Computed values

Calculations on NiO (Fm-3m) (+0.8% biaxial strain in the (110) plane) with MACE-MPA-0 (machine-learned potential) (remark: not the ground state) yield a total energy per atom referenced to zero strain of 1.523 meV per atom and a mean biaxial stress (tension positive) of 3.183 GPa.